| crystal | symmetry | system | method | result |
|---|---|---|---|---|
| NiAs-type AuSn | - | at 4 GPa | PW91 | density of states within about 0.2 eV of the Fermi level 0.316 states/eV per atom; mean Fermi velocity 11.62 10⁵ m/s |
| GaBPSb | P3m1 | - | MACE-MPA-0+D3(BJ) (machine-learned potential) | lowest optical phonon at the zone centre (negative if imaginary) 81.00 cm⁻¹ |